DFT results

Within r2SCAN+rVV10, the reaction O-H* + O-HfI3* → (O)2HfI2* + HI (later ligand exchange; following O-H* + HfI4 → O-HfI3* + HI; the grafted Hf is bonded to one O and one OH of the surface) on amorphous SiO2 with 4.1 OH per nm² (1.45 nm² cell) (remark: one patch of a glass that a learned potential made) is found to have a d(H–I) at the TS (bond formed) of 1.76 angstrom, a R(O-H) in the transition-state geometry, bond broken of 1.42 angstrom, a R(Hf-I) in the transition-state geometry, bond broken of 3.19 angstrom and a lower bound on ν_imag at the transition state of 459 1/cm.